KAlSb4 (Pnma, #62) | DFT-HSE06 | calculated least direct gap 0.73 eV
V3Mn4Al (Pmmm, #47) | r2SCAN+rVV10 | volume that the moments add 15.03 % | magnetic deformation 2.84 %
ZnBeTe2 (P-4m2, #115) | DFT-r2SCAN | density 5.36 g/cm³ | energy above competing phases 19 meV/atom | cohesive energy 2.95 eV/atom
CdAl4As4Se (Imm2, #44) | DFT-r2SCAN | net magnetic moment 0.00 μB per atom